{"compound": "V_O with added S near the a-HfO₂/a-In₂O₃ interface", "system": "0.0 Å from interface 1 on the amorphous HfO₂ side", "method": "HISS", "remark": "one site in one model; one charge is only metastable; the glass itself may hold the carrier; the defect moves or rebonds away from this site; includes a wider rearrangement of the stack; an unsure charge correction; its depth differs with its charge; the same calculation in HSE06 missed its lab check", "transition level above valence band of amorphous In2O3 (+6/+5) [eV]": 3.61, "transition level above valence band of amorphous In2O3 (+4/+3) [eV]": 3.82}